DFT results

WC predicts that a (11-20) film of Ta2BP (about 8 Å thick (on the ordered crystal's own axes), with Ga for the outermost B) has an E_vac − E_F of 4.85 eV.
r²SCAN+D3(BJ) predicts that the (010) surface of BaSe2 [C2/c] (9.6 Å film) has a conduction band minimum below the vacuum level of 3.25 eV.